| Crystal | Space group | System | Method | Remark | Result |
|---|---|---|---|---|---|
| Si-terminated fluorite NiSi2(111) roughened by 0.25 monolayer of its own atoms on random lattice sites | - | mean of 2 samples, cut with its top layer 0.78 Å above the next (Ni) layer, 151 Å² surface cell | PBEsol + Boltzmann transport | the same calculation in r2SCAN missed its lab check on pure metals | diffuse scattering fraction 1 - p (0 for specular scattering) 0.701; surface-scattering contribution to the resistivity–thickness product per surface, thick-film limit 19.84 μΩ cm nm |
| gas-phase reaction SiH3(iPr) → SiH4 + propene | - | - | transition-state theory on CCSD(T)//PBE0-D3(BJ) | not checked against measurements | log10 k<sub>uni</sub> (s⁻¹) in the high-pressure limit at 200 °C -24.3; log10 k<sub>uni</sub> (s⁻¹) in the high-pressure limit at 300 °C -17.8; log10 k<sub>uni</sub> (s⁻¹) in the high-pressure limit at 400 °C -13.2 |
| the aqueous conversion of [Co(HPO4)(H2O)5]⁺ (octahedral, singlet, ligand bound by 1 phosphoryl O, protonated at phosphoryl O) to [Co(H2PO4)(OH)(H2O)4]⁺ (octahedral, singlet, ligand bound by 1 phosphoryl O, protonated at phosphoryl O ×2) | - | balanced by liquid water; ligand, in any protonation state: phosphate | LC-ωPBE-D3(BJ)/SMD//B3LYP-D4 with no outer waters | not checked against measurements | change in standard Gibbs free energy at 25 °C -9.0 kJ mol⁻¹ |
| tetragonal Mg<sub>2</sub>Ir<sub>5</sub>BeB<sub>2</sub> | P4/mbm | r2SCAN structure | GGA-PBEsol | - | Fermi velocity averaged over the Fermi surface 6.28 ×10⁵ m/s |
| free-standing (001) slab of tetragonal (P42/nmc) ZrO<sub>2</sub> with 2 cation layers | - | indexed on a 3.6 × 3.6 × 5.2 Å cell, bare | r2SCAN+rVV10 | not checked against measurements | mean cation–O bond length for 2-coordinate O at the surface 2.01 Å; avg. Bader charge of surface O (CN = 2) -1.30 e |
| pristine Ru(0001) | - | band of the rock of CH3 bonded to N (mixed with the antisymmetric deformation of CH3 bonded to N; the highest in wavenumber of 4 such; 4 modes per cell) at the reacting site after the step Hf(NMe2)4 → Hf(NMe2)3* + NMe2*, 1.0 nm² cell | r2SCAN+rVV10 | such values missed their lab check in r2SCAN+rVV10; the product may have lower forms | intensity-weighted ⟨ν̃_harm⟩ 1265 cm⁻¹; vibrational wavenumber in the harmonic approximation with hydrogen exchanged for deuterium 1175 cm⁻¹ |
| Sn(NMe2)4 adsorbed on bare anatase TiO2(101) | - | coverage 0.52 per nm², intact | HSE06-D3//r2SCAN+rVV10 | not checked against measurements | binding energy to the surface (negative if bound) -2.62 eV |
| bare WC(0001), ending in W | - | etch step HF(g) → F (on 1 W) + H (on 3 W) (HF breaking its H-F bond), 0.88 nm² cell | RPBE//r2SCAN+rVV10 | not checked against measurements | adsorption energy of the reactant in the initial state, negative when bound -0.05 eV; ΔE<sub>rxn</sub> (separated reactants → product) -1.46 eV |
| Ti in place of one N atom 0.8 Å below the N-terminated ε-TaN(10-11) surface | - | Ti relaxes off the site | BEEF-vdW on rescaled rev-vdW-DF2 geometries | the same calculation in rev-vdW-DF2 missed its lab check on pure metals; reference state: metastable, as a structure with a displaced host atom lies over 1 eV lower | energy of segregation from the corresponding site 4.8 Å deep to this site (negative if favorable) -6.35 eV |
| interstitial H at the coincidence interface of Pnma NiSi(010) with two sheets of graphene | - | most stable interstitial site, one solute atom per 1.13 nm², matched at 4:21 surface cells, rotated by 12.6°, graphene strained by 2.4% and 1% | r2SCAN+rVV10 | not checked against measurements; an idealized interface, with no sites tried inside the graphene | segregation energy relative to an interstitial site in bulk NiSi (negative = favourable) -1.59 eV |
| orthorhombic SrMgPt | Pnma | r2SCAN structure, axes b < a < c | PBEsol + Boltzmann transport with a constant mean free path | the same calculation in r2SCAN missed its lab check; the mean Hall coefficient's sign depends on the scattering that is assumed | ordinary Hall effect (OHE) coefficient in a weak a-axis magnetic field at 295 K (negative for electrons) -3.02 ×10⁻¹⁰ m³/C; ordinary Hall coefficient R<sub>0</sub> at 295 K in a weak field parallel to b (negative for electron-like carriers) 1.05 ×10⁻¹⁰ m³/C; low-field ordinary R<sub>H</sub> (295 K, H ∥ c) -3.11 ×10⁻¹⁰ m³/C; directional mean of the ordinary Hall coefficient for ω<sub>cτ</sub> ≪ 1 at 295 K (R<sub>H</sub> < 0 for electrons) -1.69 ×10⁻¹⁰ m³/C |
| reaction Mg(CF<sub>3</sub>)Cl(g) → MgCl(g) + CF<sub>3</sub>(g) | - | - | CCSD(T)//ωB97X-D3(BJ) | not checked against measurements | energy required to break the bond at T = 0 K 2.83 eV |
| the reaction TiBr3* → TiBr2* + Br* on Si-terminated C54-TiSi2(111) | - | - | RPBE//rev-vdW-DF2 | the top lies below the separated reactants or products | activation energy (E<sub>a</sub>) relative to the adsorbed reactant state -0.09 eV |
| (0001) surface of β-Si<sub>3</sub>N<sub>4</sub> with NH<sub>2</sub> and NH coverages of 6.0 and 6.0 nm⁻² | - | C atom (in C8H10O2Ru; bonded to 3 C and Ru; one of 2 alike) of the adsorbed product of the step Ru(dmbd)(CO)3 → Ru(dmbd)(CO)2* + CO (dmbd = 2,3-dimethylbutadiene), coverage 0.67 per nm² | PBEsol ΔSCF on r2SCAN+rVV10 geometries | its lab check passed, but had no case like this; the product may have lower forms | C 1s core-level binding energy (CLBE, from the surface's pre-adsorption vacuum level, aligned to one measured peak) 289.09 eV |
| Ir_Al defect 2.1 Å beneath the Al/Ni-terminated (110) surface of NiAl | - | - | rev-vdW-DF2 | this method missed its lab check on pure metals | Ir_Al defect formation energy with chemical potentials from solid Ir and solid Al 1.32 eV; energy of segregation from the corresponding site 4.2 Å deep to this site (negative if favorable) -0.04 eV |
| reaction MoI<sub>4</sub>* + H* → MoI<sub>3</sub>* + HI* on Si-terminated Mo<sub>5</sub>Si<sub>3</sub>(110) | - | - | harmonic transition-state theory on r2SCAN+rVV10//rev-vdW-DF2 | the same calculation in rev-vdW-DF2 missed its lab check on barriers; only an estimate, as no saddle converged | lg(k<sub>f</sub>/s⁻¹) at 200 °C, site-normalised, unit coverages -1.6; lg(k<sub>f</sub>/s⁻¹) at 300 °C, site-normalised, unit coverages 0.9; lg(k<sub>f</sub>/s⁻¹) at 400 °C, site-normalised, unit coverages 2.6; log10(k<sub>rev</sub>/s⁻¹) at 300 °C, per site at unit coverages -2.8 |